* K2Pt3Au (Cmcm): r2SCAN density 11.74 g/cm³, cohesive energy 3.91 eV/atom, states at Fermi level 0.51 per eV per atom
* Cr2VWO8 (Imm2, No. 44): r²SCAN+U density 6.27 g/cm³
* Cs2SbICl5 (P4/mmm, No. 123): HSEsol theoretical least direct gap 1.04 eV, theoretical band gap with spin-orbit coupling 0.83 eV, density 3.72 g/cm³, energy above competing phases 19 meV/atom
* CoSO4·H2O (C2/c, No. 15): r2SCAN magnetic moment 0.00 μB/atom
* 3R-MoS2 (R3m): r²SCAN+rVV10 theoretical excess of a free layer's least direct gap over its band gap 0.06 eV, depth of a free layer's highest filled level below the vacuum's 6.15 eV, step in the vacuum level across a free layer 0.00 eV, theoretical excess of a free layer's band gap over the crystal's 0.72 eV, net moment of a free layer 0 μB per nm²
* Cu3MgScS4 (P-43m): r2SCAN volume 19.2 Å³/atom
* Li11Sn4 (Pm-3m, No. 221): r2SCAN formation energy -0.35 eV/atom
* Ni2Pd5Pt5Si6 (Amm2, No. 38): PBE formation energy -0.68 eV/atom